Calculated properties

α-cristobalite SiO2(101) with 4.9 single silanols per nm², band of the O-H stretch of weakly hydrogen-bonded OH bonded to Si (the 2nd highest in wavenumber of 3 such; one mode per cell) at the reacting site after the step O-H* + HfI4 → O-HfI3* + HI, 1.6 nm² cell
functional: rev-vdW-DF2
remark: the product may have lower forms
average bond length for the stretching mode: 0.977 Å